hydroxylated (0001) surface of α-Al2O3 with a bridging OH density of 15.3 nm⁻², C atom (bonded to 2 F, and to O of the surface) of intact adsorbed CF2, θ = 0.73 nm⁻² | r2SCAN+rVV10 | minimum bond distance r_min(C–F): 1.39 Å | length of the longest carbon–fluorine bond: 1.40 Å | C–O bond length to the surface: 1.57 Å | height above the topmost non-hydrogen atom of the adsorbate-free surface: 1.6 Å
α-cristobalite SiO2(101) slab with single (Q3) silanols at a coverage of 4.9 nm⁻², C atom (in C2F3O2; bonded to 3 F and C) of the adsorbed product of the step OH* + CF3COOH → O2CCF3* + H2O, θ = 0.61 nm⁻² | r2SCAN+rVV10 (remark: the product may have lower forms) | minimum bond distance r_min(C–F): 1.33 Å | length of the longest carbon–fluorine bond: 1.35 Å | d_C-C: 1.55 Å | height above the topmost non-hydrogen atom of the adsorbate-free surface: 2.2 Å